A C atom (in C6H17HfN2O; bonded to 2 H, N and C; one of 2 alike) of the adsorbed product of the step O-Hf(NEtMe)3* + H2O → O-Hf(NEtMe)2(OH)* + HNEtMe (earlier: Hf(NEtMe)4 binds at O-H and loses NEtMe as HNEtMe) on hydroxylated hexagonal La2O3(0001), with 10.0 OH per nm² (coverage 0.83 per nm²) was studied in r2SCAN on r2SCAN+rVV10 geometries (remark: one of several forms of this termination; the surface is metastable, as it has a lower form; the product may have lower forms), where its Bader charge on C in the ground state equals 0.43 e.

Within r2SCAN on r2SCAN+rVV10 geometries, a C atom (bonded to 3 H and C) of intact adsorbed Pt(MeCp)Me3 on clean (10-10) surface of GaN (coverage 1.01 per nm²) (remark: partly dissociated, with a bond stretched by over 18%; at best metastable, as a reacted form is lower) is found to have a Bader charge on C in the ground state of -0.01 e, a Bader charge of C with the core hole (hole charge included) of -1.16 e and a Bader electron gain ΔN of the adsorbate in response to core ionization (overestimates the transferred charge) of 0.18.

A C atom (in C11H19O2; bonded to H and 2 C) of reacted 2,2,6,6-tetramethyl-3,5-heptanedione (enol) (split into C11H19O2 (on Cu) and H (on O)) on clean (111) surface of Cu2O (coverage 0.81 per nm²) was studied in r2SCAN on r2SCAN+rVV10 geometries (remark: another termination may be more stable; the surface is metastable, as it has a lower form; includes a rearrangement of the slab; other products may be lower), where its Bader charge on C in the ground state equals -0.01 e.

A C atom (in C3NiO3; bonded to O and Ni; one of 3 alike) of the adsorbed product of the step Ni(CO)4 → Ni(CO)3* + CO on silanol-terminated SiO2 (α-cristobalite, (101) face) with 4.9 single ≡Si–OH sites per nm² (coverage 0.61 per nm²) was studied in r2SCAN on r2SCAN+rVV10 geometries (remark: the product may have lower forms; less sure, as electrons probably drifted into a level that the hole pulls down), where its Bader charge of C with the core hole (hole charge included) equals 0.47 e and its Bader electron gain ΔN of the adsorbate in response to core ionization (overestimates the transferred charge) equals 0.10.

A C atom (in a molecule with no bond to the surface; bonded to O and Ru; one of 3 alike) of intact adsorbed tricarbonyl(2,3-dimethylbutadiene)ruthenium on OH-terminated amorphous Al2O3 (7.2 OH nm⁻²) (coverage 0.90 per nm²) was studied in r2SCAN on r2SCAN+rVV10 geometries (remark: one small patch, and a learned potential made the glass; the surface is metastable, as it has a lower form), where its Bader charge on C in the ground state equals 0.99 e, its Bader charge of C with the core hole (hole charge included) equals 0.42 e, its Bader electron gain ΔN of the adsorbate in response to core ionization (overestimates the transferred charge) equals 0.07 and its range of initial-state C 1s core-level shifts among like atoms (max − min) equals 0.24 eV.

A C atom (in C8H22N2Si; bonded to 3 C and N; C-C 1.52 to 1.53 Å, C-N 1.54 Å) of reacted SiH2(NHtBu)2 (turned into C8H23N2Si (with H from the slab, on Ru)) on 1 ML H(fcc)/Ru(0001) (coverage 0.63 per nm²) was studied in r2SCAN on r2SCAN+rVV10 geometries (remark: other products may be lower), where its Bader charge on C in the ground state equals 0.30 e.

Within r2SCAN on r2SCAN+rVV10 geometries, a C atom (in C2H5; bonded to 3 H and C) of the adsorbed product of the step ZnEt2 → ZnEt* + Et* on bare (110) surface of rutile TiO2 (coverage 0.87 per nm²) (remark: the product may have lower forms) is found to have a Bader charge on C in the ground state of -0.01 e, a Bader charge of C with the core hole (hole charge included) of -1.14 e and a Bader electron gain ΔN of the adsorbate in response to core ionization (overestimates the transferred charge) of 0.24.

Within r2SCAN on r2SCAN+rVV10 geometries, a C atom (in CH3; bonded to 3 H, and to Zn of the surface) of the adsorbed product of the step AlMe3 → AlMe2* + Me* on bare (10-10) facet of hexagonal wurtzite ZnO (coverage 0.75 per nm²) (remark: the product may have lower forms) is found to have a Bader charge on C in the ground state of -0.24 e, a Bader charge of C with the core hole (hole charge included) of -1.17 e and a Bader electron gain ΔN of the adsorbate in response to core ionization (overestimates the transferred charge) of 0.39.

Within r2SCAN meta-GGA, Ga on Si's site next to Ga on Si's site in 4H-SiC (space group P63mc) (4H polytype, charge 0, on the Si site with 4 C at 1.89 to 1.90 Å) (remark: the ground state's spin is unsure) is found to have an atoms-in-molecules (AIM) charge of one carbon atom 1.3 Å from the defect's center of -2.08 e, a mean Bader charge on 4 C atoms at 2.5 Å from the defect centre of -2.51 e, a mean Bader charge on 2 Si atoms at 2.7 Å from the defect centre of 2.79 e, a Bader charge on a single C atom at 3.4 Å from the defect centre, the lower of 2 distinct values there of -2.45 e, a Bader charge of one C atom 3.4 Å from the defect center (higher value of the 2 types at that distance) of -2.39 e and a mean Bader charge on 2 Si atoms at 3.4 Å from the defect centre of 2.78 e.

Within r2SCAN meta-GGA, the C-Ga pair (CO–GaHf) in ordered Hf0.5Zr0.5O2 (space group Pc) (polar orthorhombic phase, Hf and Zr in alternate (001) planes, charge -3, on the O site with 2 Hf at 2.12 to 2.24 Å and 2 Zr at 2.15 to 2.26 Å, atom: C with 1 Ga at 1.94 Å, 2 Zr at 2.15 to 2.19 Å and 1 Hf at 2.18 Å, part of the defect) is found to have a ground-state Bader charge of C of -1.68 e.

A C atom (in C4H10O2P; bonded to 2 H and 2 C; one of 2 alike) of reacted BuPO3H2 (split into C4H10O2P (on W) and OH (on W)) on bare W(110) slab (coverage 0.67 per nm²) was studied in r2SCAN on r2SCAN+rVV10 geometries (remark: other products may be lower), where its Bader charge on C in the ground state equals 0.04 e, its Bader charge of C with the core hole (hole charge included) equals -1.09 e, its Bader electron gain ΔN of the adsorbate in response to core ionization (overestimates the transferred charge) equals 0.42 and its range of initial-state C 1s core-level shifts among like atoms (max − min) equals 0.21 eV.

A C atom (bonded to 2 H and 2 C; one of 2 alike) of intact adsorbed (di-sec-butylamino)silane on bare Cu(111) slab (coverage 1.14 per nm²) was studied in r2SCAN on r2SCAN+rVV10 geometries, where its Bader charge on C in the ground state equals 0.02 e, its Bader charge of C with the core hole (hole charge included) equals -1.07 e and its Bader electron gain ΔN of the adsorbate in response to core ionization (overestimates the transferred charge) equals 0.47.

Within r2SCAN on r2SCAN+rVV10 geometries, a C atom (in C6H14N; bonded to H, N and 2 C; one of 2 alike) of the adsorbed product of the step SiH3(NiPr2) → SiH3* + NiPr2* on bare Co(0001) slab (coverage 1.19 per nm²) (remark: the product may have lower forms) is found to have a Bader charge on C in the ground state of 0.38 e, a Bader charge of C with the core hole (hole charge included) of -0.70 e and a Bader electron gain ΔN of the adsorbate in response to core ionization (overestimates the transferred charge) of 0.60.

A C atom (bonded to H and 2 C; one of 5 alike) of intact adsorbed aniline on β-Si3N4 (10-10) surface without adsorbates (coverage 0.76 per nm²) was studied in r2SCAN on r2SCAN+rVV10 geometries (remark: at best metastable, as a reacted form is lower; a bond of the surface opens; less sure, as electrons probably drifted into a level that the hole pulls down), where its Bader charge of C with the core hole (hole charge included) equals -1.24 e and its Bader electron gain ΔN of the adsorbate in response to core ionization (overestimates the transferred charge) equals 0.24.

an additional C atom in a-Ta50C25N25 (in one cell, at the highest saddle of the easiest endless path, with nearby atoms C 1.48, Ta 2.05, Ta 2.08, Ta 2.15 Å away) was studied in r2SCAN meta-GGA (remark: a learned potential made the glass), where its Bader atomic charge q(C) equals -1.12 e, its approx. partial volume V_C equals 9.2 Å3 and its maximum host-atom displacement (C atom) equals 1.37 angstrom.

C trapped at a vacancy of Si in WSi2 (space group I4/mmm) (C next to 1 Si and 4 W) was studied in r2SCAN meta-GGA, where its q_Bader(C) equals -1.29 e and its volume of the C atom's Bader basin equals 11.4 Å3.

A C atom (in C2CoNO3; bonded to O and Co; one of 2 alike) of the adsorbed product of the step Co(CO)3(NO) → Co(CO)2(NO)* + CO on hydroxylated monoclinic HfO2(-111), with 2.3 terminal OH and 2.3 bridging OH per nm² (coverage 0.76 per nm²) was studied in r2SCAN on r2SCAN+rVV10 geometries (remark: the product may have lower forms; less sure, as electrons probably drifted into a level that the hole pulls down), where its Bader charge of C with the core hole (hole charge included) equals 0.39 e and its Bader electron gain ΔN of the adsorbate in response to core ionization (overestimates the transferred charge) equals 0.21.

Within r2SCAN on r2SCAN+rVV10 geometries, a C atom (in C12H29N3Ta; bonded to N and 3 C) of the adsorbed product of the step Ta(NtBu)(NEt2)3 → Ta(NtBu)(NEt2)2* + NEt2* on bare TiN(100) (coverage 0.86 per nm²) (remark: the product may have lower forms; the hole is probably overscreened in this small cell) is found to have a Bader charge of C with the core hole (hole charge included) of -0.64 e and a Bader electron gain ΔN of the adsorbate in response to core ionization (overestimates the transferred charge) of 0.67.

A C atom (in C12H29N3Ta; bonded to 3 H and C; C-C 1.53 Å) of reacted Ta(NtBu)(NEt2)3 (split into C12H29N3Ta (on O and Zr) and C4H10N (on Zr)) on bare monoclinic ZrO2(-111) (coverage 0.56 per nm²) was studied in r2SCAN on r2SCAN+rVV10 geometries (remark: other products may be lower), where its Bader charge on C in the ground state equals -0.01 e, its Bader charge of C with the core hole (hole charge included) equals -1.08 e and its Bader electron gain ΔN of the adsorbate in response to core ionization (overestimates the transferred charge) equals 0.15.

A C atom (bonded to 3 H and N; one of 4 alike) of intact adsorbed Zr(NEtMe)4 on bare Ir(111) (coverage 0.63 per nm²) was studied in r2SCAN on r2SCAN+rVV10 geometries, where its Bader charge on C in the ground state equals 0.28 e, its Bader charge of C with the core hole (hole charge included) equals -0.79 e, its Bader electron gain ΔN of the adsorbate in response to core ionization (overestimates the transferred charge) equals 0.51 and its range of initial-state C 1s core-level shifts among like atoms (max − min) equals 0.38 eV.

A C atom (bonded to 3 H and N; one of 8 alike) of intact adsorbed Hf(NMe2)4 on bare Pd(111) slab (coverage 0.95 per nm²) was studied in r2SCAN on r2SCAN+rVV10 geometries, where its Bader charge on C in the ground state equals 0.29 e, its Bader charge of C with the core hole (hole charge included) equals -0.79 e, its Bader electron gain ΔN of the adsorbate in response to core ionization (overestimates the transferred charge) equals 0.58 and its range of initial-state C 1s core-level shifts among like atoms (max − min) equals 0.29 eV.

Within r2SCAN on r2SCAN+rVV10 geometries, a C atom (in C2H6N; bonded to 3 H and N; one of 2 alike) of reacted Sn(NMe2)4 (split into C6H18N3Sn (on Al) and C2H6N (on Al)) on bare Al(111) slab (coverage 0.91 per nm²) (remark: other products may be lower) is found to have a Bader charge on C in the ground state of 0.44 e, a Bader charge of C with the core hole (hole charge included) of -0.76 e and a Bader electron gain ΔN of the adsorbate in response to core ionization (overestimates the transferred charge) of 0.52.

Within r2SCAN on r2SCAN+rVV10 geometries, a C atom (bonded to H and 2 C; one of 2 alike) of adsorbed MgCp2 (with a ligand detached from its metal) on bare, unpassivated NiSi(010) (space group No. 62, Pnma setting, b shortest) (coverage 0.89 per nm²) (remark: the thin slab distorts; the surface is metastable, as it has a lower form; partly dissociated, with a bond stretched by over 18%; at best metastable, as a reacted form is lower) is found to have a Bader charge on C in the ground state of -0.16 e, a Bader charge of C with the core hole (hole charge included) of -1.29 e, a Bader electron gain ΔN of the adsorbate in response to core ionization (overestimates the transferred charge) of 0.71 and a range of initial-state C 1s core-level shifts among like atoms (max − min) of 0.11 eV.

Within r2SCAN meta-GGA, an added C atom (bonded to 3 Ti at 2.07 to 2.22 Å, 2 Al at 2.11 to 2.17 Å and 1 Hf at 2.30 Å; 0.4 Å outside the electrode's outer plane) at C on O's site (0.4 Å outside the electrode's outer plane) in a stack of amorphous HfO2 film with Ti3AlC(001) top and bottom electrodes (remark: one small model of the interface; includes a wider rearrangement of the stack; atoms move off their sites; the stack's own moments are left out) is found to have a Bader charge on C in the ground state of -2.58 e.

Within r2SCAN on r2SCAN+rVV10 geometries, a C atom (bonded to H and 2 C; one of 3 alike) of intact adsorbed pyridine on Si(111) surface with each outermost Si atom capped by one F atom (coverage 0.87 per nm²) (remark: an idealized termination; less sure, as electrons probably drifted into a level that the hole pulls down) is found to have a Bader charge of C with the core hole (hole charge included) of -1.23 e and a Bader electron gain ΔN of the adsorbate in response to core ionization (overestimates the transferred charge) of 0.22.

A C atom (in C4H12N2Ti; bonded to 3 H and N; C-N 1.44 Å) of the adsorbed product of the step Ti(NMe2)3* → Ti(NMe2)2* + NMe2* (earlier: Ti(NMe2)4 dissociates at its bond to NMe2) on bare Mo(110) slab (coverage 0.89 per nm²) was studied in r2SCAN on r2SCAN+rVV10 geometries (remark: the product may have lower forms; the hole is probably overscreened in this small cell), where its Bader charge of C with the core hole (hole charge included) equals -0.75 e and its Bader electron gain ΔN of the adsorbate in response to core ionization (overestimates the transferred charge) equals 0.69.

A C atom (in C6H14N; bonded to H, N and 2 C; one of 2 alike) of the adsorbed product of the step SiH3(NiPr2) → SiH3* + NiPr2* on clean (110) surface of GaAs (coverage 0.74 per nm²) was studied in r2SCAN on r2SCAN+rVV10 geometries (remark: the product may have lower forms), where its Bader charge on C in the ground state equals 0.40 e, its Bader charge of C with the core hole (hole charge included) equals -0.70 e and its Bader electron gain ΔN of the adsorbate in response to core ionization (overestimates the transferred charge) equals 0.22.

C_B at the (111) CTB in BP (space group F-43m) (a rotation twin, charge +1) was studied in r2SCAN (VASP), where its Bader charge of C at the site nearest the fault plane equals -1.3 e, its minimum C–P separation for the site nearest the fault plane equals 1.927 angstrom, its off-center displacement of C at the site closest to the fault plane equals 0.00 angstrom, its Bader charge on C in the bulk-like region far from the fault equals -1.4 e, its shortest nearest-neighbour distance d(C–P) at a site remote from the fault equals 1.928 angstrom and its off-center displacement of C far from the fault equals 0.00 angstrom.

A C atom (in C2H6N; bonded to 3 H and N; one of 2 alike) of the adsorbed product of the step Ti(NMe2)4 → Ti(NMe2)3* + NMe2* on bare Ni(111) slab (coverage 1.20 per nm²) was studied in r2SCAN on r2SCAN+rVV10 geometries (remark: the product may have lower forms), where its Bader charge on C in the ground state equals 0.34 e, its Bader charge of C with the core hole (hole charge included) equals -0.77 e, its Bader electron gain ΔN of the adsorbate in response to core ionization (overestimates the transferred charge) equals 0.61 and its range of initial-state C 1s core-level shifts among like atoms (max − min) equals 0.32 eV.

A C atom (in C2H6In; bonded to 3 H and In; one of 2 alike) of the adsorbed product of the step O-H* + InMe3 → O-InMe2* + CH4 on AlN(10-10) with one OH on each surface Al atom and one H on each surface N atom (coverage 1.08 per nm²) was studied in r2SCAN on r2SCAN+rVV10 geometries (remark: the surface is metastable, as it has a lower form; the product may have lower forms), where its Bader charge on C in the ground state equals -0.35 e, its Bader charge of C with the core hole (hole charge included) equals -1.20 e and its Bader electron gain ΔN of the adsorbate in response to core ionization (overestimates the transferred charge) equals 0.13.

Within r2SCAN on r2SCAN+rVV10 geometries, a C atom (in C2H6Al; bonded to 3 H and Al) of reacted AlMe3 (split into C2H6Al (on Ga and O) and CH3 (on Ga)) on β-Ga2O3 (010) surface without adsorbates (coverage 0.73 per nm²) (remark: the surface is metastable, as it has a lower form; other products may be lower) is found to have a Bader charge on C in the ground state of -0.70 e, a Bader charge of C with the core hole (hole charge included) of -1.39 e and a Bader electron gain ΔN of the adsorbate in response to core ionization (overestimates the transferred charge) of 0.15.

A C atom (in C12H33HfN4; bonded to 3 H and N; one of 4 alike) of reacted Hf(NEtMe)4 (turned into C12H33HfN4 (with H from the slab, on Ga and O)) on amorphous InGaZnO4 with 6.9 OH per nm² (coverage 0.43 per nm²) was studied in r2SCAN on r2SCAN+rVV10 geometries (remark: one small patch, and a learned potential made the glass; the surface is metastable, as it has a lower form; other products may be lower), where its Bader charge on C in the ground state equals 0.42 e, its Bader charge of C with the core hole (hole charge included) equals -0.74 e, its Bader electron gain ΔN of the adsorbate in response to core ionization (overestimates the transferred charge) equals 0.13 and its range of initial-state C 1s core-level shifts among like atoms (max − min) equals 0.23 eV.